| compound | method | remark | result |
|---|---|---|---|
| Pmc21 AlGaN2(100) [wurtzite (11-20)] on P-4m2 Si3Ge(112) [diamond structure (110)] | r²SCAN+rVV10 with HSE06 band edges | - | hole barrier from AlGaN2 into Si3Ge -2.37 eV; electron barrier from Si3Ge into AlGaN2 1.20 eV |
| BaTiO3–Bi0.5La0.5ScO3 heterointerface, coherently strained to (001)-oriented Bi0.5La0.5ScO3 | a dielectric-dependent hybrid + SOC | - | hole barrier from BaTiO3 into Bi0.5La0.5ScO3 -0.598 eV; theoretical band gap Eg of BaTiO3 3.119 eV; theoretical band gap Eg of Bi0.5La0.5ScO3 3.841 eV |
| film of Pnnm FeAs2(001) on P-3m1 Mg3Nb6O11(0001) | r²SCAN+rVV10 with HSE06 band edges | - | hole barrier from FeAs2 into Mg3Nb6O11 -0.36 eV; electron barrier from Mg3Nb6O11 into FeAs2 -0.22 eV |
| TiSi-terminated Ti5Si3(0001) (Mn5Si3 structure)/V(110) interface | r²SCAN+rVV10 | - | separation work 4.44 J m⁻²; min(W_sep, 2γ_metal) 4.44 J m⁻²; equilibrium wetting angle θeq 59 °; separation between the metal and substrate slabs 1.84 angstrom |
| VP on GaN(000-1) | r2SCAN meta-GGA | - | areal energy density of the interface 1.55 J m⁻² |
| film of P-3m1 BaMg2P2(0001) on P4mm PbTiO3(100) | r²SCAN+rVV10 with HSE06 band edges | - | hole barrier from BaMg2P2 into PbTiO3 1.54 eV; electron barrier from PbTiO3 into BaMg2P2 0.44 eV |
| Si–Ge0.625Si0.375 heterointerface, coherently strained to (001)-oriented Si | HSE06 + SOC | - | electron barrier from Si into Ge0.625Si0.375 0.226 eV; hole barrier from Si into Ge0.625Si0.375 -0.656 eV; theoretical band gap Eg of Si 1.123 eV; theoretical band gap Eg of Ge0.625Si0.375 0.693 eV |
| P63/mmc Ti(0001)/F-43m BN(110) | r²SCAN+rVV10 | this method failed a lab check: work of separation | ideal work of separation (W_sep) 3.85 J m⁻² |